tetragonal PdZn3 (I4/mmm, no. 139); HSE06; calculated band-gap energy 0.00 eV
tetragonal Ga2Sn2Bi (P4/mbm, no. 127), (1 0 0) slab, 8.5 Å thick film; PBEsol; calculated band-gap energy 0.00 eV